First-principles data

ordered In$_{0.25}$Ga$_{0.5}$Al$_{0.25}$Se (P3m1, #156), (0001) biaxial strain, ε = -1% by LDA → calculated minimum direct band gap 0.884 eV
ordered K$_{1.5}$Li$_{0.5}$O (Pn$\bar{3}$m, #224), pressure: 4 GPa by HSE06@PBE → calculated minimum direct band gap 3.387 eV
SrC$_{2}$ (I4/mmm, #139), same cell size and shape as BaC$_{2}$ by HSE06@PBE → calculated minimum direct band gap 4.004 eV
matlockite-type BaHBr, same cell size and shape as BaFBr by TPSS → calculated minimum direct band gap 3.469 eV
GaTe, 2D form, -0.75% in-plane biaxial strain by rev-vdW-DF2 → calculated minimum direct band gap 1.804 eV
PbCl2-type BaF$_{2}$ by GGA-PBE → calculated minimum direct band gap 6.870 eV; vs expt.: BaF2 (fluorite, Fm-3m): smallest direct gap = 11.0 eV (single crystal, Γ15-Γ1 interband transition, above exciton peak, reflection spectra)
Ga$_{3}$AsSb$_{2}$ (I$\bar{4}$m2, #119) by HSE → calculated minimum direct band gap 0.699 eV
FeMg$_{3}$S$_{8}$ (R$\bar{3}$, #148), (11$\bar{2}$0) biaxial strain, ε = -4.5% by GW (G₀W₀@PBE) → calculated minimum direct band gap 1.265 eV
K$_{2}$Sr$_{2}$Si$_{2}$O$_{7}$ (P$\bar{3}$, #147) by HSE06@PBE → calculated minimum direct band gap 4.782 eV
BaPb2As2O8 (P1), +2% biaxial strain in the (010) plane by PBE0@PBE → calculated minimum direct band gap 5.654 eV
GeBi$_{3}$SbSe$_{7}$ (P3m1, #156) by PBE0@PBE (remark: doubtful: the step to a band edge, which was taken from another method's bands, may not hold here) → calculated minimum direct band gap 0.870 eV
LuY$_{2}$Ni$_{3}$Sb$_{3}$ (P3m1, #156), uniaxially strained by +2% along [11$\bar{2}$0], zero transverse strain by r²SCAN → calculated minimum direct band gap 1.059 eV
Li2PbTiO4 (I-4m2), at 4 GPa by LDA+U → calculated minimum direct band gap 1.228 eV
Pb$_{3}$ZnSe$_{4}$ (R$\bar{3}$m, #166) by r²SCAN0 → calculated minimum direct band gap 1.476 eV
YCrO$_{3}$ (R$\bar{3}$c, #167), (0001) biaxial strain, ε = -0.5% by r²SCAN → calculated minimum direct band gap 2.553 eV
Pb2ZrHfO6 (R3m), +1.6% uniaxial strain along [0001] by r²SCAN → calculated minimum direct band gap 3.560 eV
Ga2SeS (P-6m2), +2% uniaxial strain along [1-100], other dimensions held by HSE06@PBE → calculated minimum direct band gap 1.591 eV
ordered Ge$_{0.5}$Si$_{0.5}$C (P$\bar{6}$m2, #187), (0001) biaxial strain, ε = -0.75% by PBEsol+D3(BJ) → calculated minimum direct band gap 1.468 eV
rutile MgF$_{2}$ (P4$_{2}$/mnm, #136), -0.8% axial strain in the [110] direction by HSE → calculated minimum direct band gap 9.184 eV; vs expt.: unstrained MgF2 (P42/mnm): band gap = 12.2 eV
ordered Na$_{0.5}$Li$_{0.5}$C (C2/c, #15), (001) biaxial strain, ε = -0.75% by PBE0@PBE → calculated minimum direct band gap 5.563 eV
PtP2 (C2/c) by GGA-PBE (remark: doubtful: the gap is so narrow that the bands may be crossed or inverted) → calculated minimum direct band gap 0.273 eV
Ta$_{3}$VO$_{10}$ (Pm, #6), pressure: 20 GPa by r²SCANh → calculated minimum direct band gap 3.010 eV
Ga2Ge4O11 (P-1) by PBE0@PBE → calculated minimum direct band gap 4.626 eV
CsKBrI (P4mm), -1% biaxial strain in the (100) plane by PBEsol+SOC → calculated minimum direct band gap 3.651 eV